Simulation summary

[r²SCAN] ordered Mg0.25Cd0.75O (P-43m): average volume per atom = 15.0 Å³ per atom
[PBEsol] TiFeMo (Imma): average volume per atom = 14.1 Å³ per atom
[vdW-DF-C09] CaAu3B (P-6m2): average volume per atom = 17.5 Å³ per atom
[BEEF-vdW] AgB (R-3m): average volume per atom = 12.8 Å³ per atom